Simulation summary

Within RPBE, an isolated Cu adatom on Pt(111) under 1.5% biaxial compressive strain (remark: the same calculation in r2SCAN+rVV10 missed its lab check on metal adatoms) is found to have a ΔE_ads from the free atom (negative = exothermic) of -2.725 eV. the W monomer on Ta(110) with a quarter of the first-layer atoms replaced by Pt was studied in PBEsol (remark: the same calculation in r2SCAN+rVV10 missed its lab check on metal adatoms; the added element's arrangement is assumed), where its ΔE_ads from the free atom (negative = exothermic) equals -7.187 eV. Within r²SCAN+rVV10, one adsorbed Ta atom on an Nb(110) substrate (remark: this method missed its lab check on metal adatoms) is found to have a ΔE_ads from the free atom (negative = exothermic) of -6.357 eV. Within PBEsol, one adsorbed Cl atom on an W(100) substrate (remark: not checked against measurements) is found to have a ΔE_ads from the free atom (negative = exothermic) of -4.839 eV.